[LDA] AlO8Si2Ta (I-4m2): E_f = -3.16 eV per atom
[rev-vdW-DF2] h-BN, at 1.5 GPa: length of lattice vector a = 2.506 Å, unit cell dimension c = 6.326 Å, ρ_calc = 2.395 g/cm3, ⟨d_NN⟩ = 1.447 Å, smallest first-neighbour distance of nitrogen = 1.447 Å, longest N–neighbour distance in the first coordination sphere = 1.447 Å; vs measured: BN (hexagonal, P63/mmc) at ambient pressure: a = 2.51, c = 6.69 Å (293 K), density 2.255 g/cm³ (specific gravity)